## cubic SiC (F$\bar{4}$3m, no. 216), P dopant on the C sublattice at the Si-core Lomer dislocation (pure edge), Burgers vector 1/2⟨110⟩, line along ⟨110⟩, glide plane (001), core structure: 5/7 ring, one defect per 12.3 Å of line
HSE06 on r²SCAN geometries results
remark: the same calculation in r2SCAN missed its lab check in Si; the crystal between the cell's cores is strongly sheared
binding energy to the dislocation in charge state +1 (positive = attractive): 3.17 eV

## cubic Si (Fd$\bar{3}$m, no. 227), titanium replacing silicon at the Shockley partial of 90° character, Burgers vector 1/6⟨112⟩, line along ⟨110⟩, glide plane (111), core structure: glide set, with the single-period reconstruction, one defect per 15.4 Å of line
dielectric-dependent r²SCAN hybrid on r²SCAN geometries results
remark: the same calculation in r2SCAN missed its lab check; the clean core has a lower form, which was corrected for
binding energy to the dislocation in charge state 0 (positive = attractive): 1.42 eV